Calculated properties

* HgZn3Te4 [Amm2]: DFT-LDA lowest optical phonon at the zone centre (negative if imaginary) 21.51 cm⁻¹
* Sr<sub>2</sub>NaO<sub>2</sub>Br [R-3m, #166]: M08-HX computed smallest direct gap 5.345 eV